DFT results

r2SCAN+rVV10 gives the reaction HfCl4 → HfCl3* + Cl* (dissociative adsorption) on bare bixbyite In2O3(111) (1.78 nm² cell) (remark: this method missed its lab check on barriers; a lower path may exist; other bonds change too) an activation barrier (from the start of the path) of 0.24 eV, a transition-state energy (relative to the separated reactants) of -2.61 eV and a reverse barrier of 0.21 eV.
transition-state theory on HSE06-D3(BJ)//r2SCAN+rVV10 gives the reaction O-H* + Ru(EtCp)(dmpd) → O-Ru(EtCp)* + Hdmpd (Ru(EtCp)(dmpd) = (2,4-dimethylpentadienyl)(ethylcyclopentadienyl)ruthenium) on methylated amorphous SiO2 (a model of SiOCH), with 2.8 Si-CH3 and 1.4 OH per nm² (1.45 nm² cell, gas at 10 Pa) (remark: r2SCAN+rVV10 missed its lab check on sticking probabilities; one patch of a glass that a learned potential made; the saddle may be that of another motion; the slab may have a lower form) a Arrhenius activation energy of the reaction from the adsorbed state (250 °C) of 1.32 eV, a log10 of the rate constant of the reaction from the adsorbed state in s⁻¹ (250 °C) of 0.3, a log10 of the reverse rate constant in s⁻¹ (250 °C) of 5.6 and a log10 of the forward rate per site in s⁻¹, ignoring the reverse reaction (250 °C) of -5.0.
RPBE//r2SCAN+rVV10 gives the reaction O-H* + Zr(NMe2)4 → O-Zr(NMe2)3* + HNMe2 (first ligand exchange) on monoclinic HfO2(-111) with hydroxyl coverages of 2.3 OH/nm² (terminal) and 2.3 OH/nm² (bridging) (in-plane supercell area 1.31 nm²) (remark: not checked against measurements; includes a rearrangement after desorption) a desorption energy of the gaseous product of -1.30 eV.
PBEsol + transition-state theory with r2SCAN vibrations gives the Co vacancy on Si-terminated fluorite CoSi2(111) (most stable bulk-truncated termination) (remark: the same calculation in r2SCAN missed its lab check on pure metals' adatoms; the vibrations may not be converged with the k-points; the saddle point is unconfirmed; the vibrations' electronic state is unsure; this ideal face wouldn't be stable in equilibrium) a log10 of the defect's own diffusion coefficient in cm²/s at 300 °C of -14.4.
CCSD(T)//ωB97X-D3(BJ) gives the BCl + I⁻ channel of DEA to gaseous BClI (remark: not checked against measurements) a thermochemical threshold energy at 0 K of -1.24 eV.
r2SCAN-D4//ωB97X-D3(BJ) predicts that the gas-phase dissociative electron attachment e⁻ + GeH(NMe2) → GeH⁻ + NMe2 (remark: not checked against measurements) has a thermochemical threshold energy at 0 K of 1.84 eV.
HSE06 gives H(i) in β-Si3N4 (P63/m, hexagonal) (in the q = +1 charge state) a distance from H to N (the nearest N) of 1.07 Å, a stretching force constant between H and N (the nearest N) of 20.9 eV/Å², a distance from H to N (the 2nd nearest N) of 1.63 Å, a stretching force constant between H and N (the 2nd nearest N) of -2.5 eV/Å², a distance from H to Si (the 3 nearest Si) of 2.19 Å and a stretching force constant between H and Si (the 3 nearest Si) of 3.3 eV/Å².
transition-state theory on rev-vdW-DF2//r2SCAN+rVV10 gives the reaction Ru(dmbd)(CO)2* + H2 → Ru(dmbd)(CO)(H2)* + CO on a-TiO2 surface terminated by OH (4.1 nm⁻²), with Ru(dmbd)(CO)2 chemisorbed through loss of CO from Ru(dmbd)(CO)3 (1.46 nm² slab cell, gas phase at 10 Pa) (remark: not checked against measurements; one patch of a glass that a learned potential made; the ligand could probably leave far faster unaided; with estimated vibrations) a log10 of the rate constant of the reaction from the adsorbed state in s⁻¹ (250 °C) of -3.3.